Calculated properties

aluminum antimonide
functional: HSE06
electronic permittivity: 9.95
refractive index: 3.15
birefringence: 0.000
reflectance below the gap: 0.269
electronic polarisability: 10.4 Å³ per formula unit
experiment: electronic permittivity 9.88 (zincblende, 300 K), refractive index 3.2 (optical region)